Simulation summary

At the r2SCAN+rVV10 level, orthorhombic Tl₂Cu₂HfTe₄ (C222, #21) shows a density of 7.79 g/cm³ and a cohesive energy of 3.75 eV/atom. According to r2SCAN meta-GGA, hexagonal Ba₂CaAl₃Si₃ (P6̄2m, #189) has a formation energy of -0.4 eV/atom. At the r2SCAN meta-GGA level, Pa2Ru3Ga (R-3m) shows a net magnetic moment of 0.0 μB/atom. At the G0W0 with the Bethe-Salpeter equation (from r2SCAN) level, monoclinic MgAl₂H₈ (C2/m, #12) shows an energy of the lowest direct exciton by G0W0 and the Bethe-Salpeter equation of 5.29 eV and a calculated binding energy of the exciton that the optical gap counts of 0.61 eV. According to r2SCAN+rVV10, orthorhombic CrP₂ (Pnnm, #58) (ISPIN = 1) has a density of 4.56 g/cm³, a cohesive energy of 3.77 eV/atom and a states at Fermi level of 0.855 per eV per atom. According to PBEsol+U+V (U and V by linear response), triclinic Co₄O₃(AsO₄)₂ (P1̄, #2) (element: Co) has a largest moment of an atom by PBEsol+U+V of 2.75 μB. According to r2SCAN meta-GGA, α-PdBi₂ has a formation energy of -0.2 eV/atom. According to r2SCAN meta-GGA, tetragonal MgTa₂O₆ (P4₂/mnm, #136) has a formation energy of -3.1 eV/atom. At the r2SCAN meta-GGA level, orthorhombic Na₂AgF₄ (Cmce, #64) shows a formation energy of -2.1 eV/atom. According to PBEsol, at 300 K with vibrations, NaBa2IO6 (Fm-3m) has a volume at 300 K with vibrations by PBEsol of 14.67 Å³ per atom. According to DFT (PBE), trigonal HfTa₂V₆ (P3̄m1, #164) has a bulk modulus of 176 GPa. According to r2SCAN meta-GGA, orthorhombic ZrNiGe (Pnma, #62) has a bulk modulus of 163 GPa. At the r2SCAN+rVV10 level, ZnSnBr4 (P-421c) shows a net magnetic moment of 0.0 μB/atom. According to r2SCAN+rVV10, CaHI (P4/nmm) has an exfoliation energy of 14.3 meV/Å². According to r2SCAN meta-GGA, rock salt NbC (Fm3̄m, #225) (ISPIN = 1) has a formation energy of -0.6 eV/atom. In the lab, NbC (cubic, Fm-3m) shows a formation enthalpy of -138.1 kJ/mol (298 K). According to r2SCAN+U, Co3O2(BO3) (P2/m) has a calculated band gap of 1.6 eV. According to r2SCAN meta-GGA, antiperovskite Sr3SnO (Pm-3m) (no spin) has a density of 4.84 g/cm³ and a cohesive energy of 4.00 eV/atom. In experiments on Sr3SnO (perovskite type, Pm-3m), the density is 4.78 g/cm³. According to DFT (PBE), BeF2 (P3121) has a density of 1.85 g/cm³, an energy above competing phases of -1924 meV/atom and a cohesive energy of 5.27 eV/atom. As measured, BeF2 (amorphous, vitreous) has a density of 2 g/cm³. As measured, BeF2 (phase not stated) has a cohesive energy of 5.13 eV per atom (heats of formation). At the r2SCAN meta-GGA level, CeRh3Si2 (Imma) shows a formation energy of -1.1 eV/atom. At the r2SCAN+U+rVV10 level, trigonal KFe₂F₆ (P3̄1c, #163) shows a net magnetic moment of 0.0 μB/atom. According to r2SCAN+rVV10, orthorhombic Bi (Pbcm, #57) has a calculated band gap of 0.0 eV. In experiments on Bi (phase not stated), the band gap is 0.8 eV (monolayer, planar honeycomb bonded to SiC(0001), topologically nontrivial gap). At the r2SCAN+rVV10 level, trigonal NaNi₂AlO₆ (P312, #149) shows a formation energy of -1.8 eV/atom. At the r2SCAN meta-GGA level, orthorhombic Ba₂MnPb₂ (Ibam, #72) shows a volume of 39 Å³/atom. According to r2SCAN+U, trigonal LiCoScF₆ (P312, #149) has a formation energy of -3.4 eV/atom.